formula & space group & method & remark & result \\
\hline
BaTa3Zn5 & P-3m1 & DFT (r2SCAN) & the magnetic order is undecided & net spin moment 0.01 μB/atom \\
Cd3AsI3 & R3m & DFT (r2SCAN) & - & atomic volume 37.1 Å^3/atom \\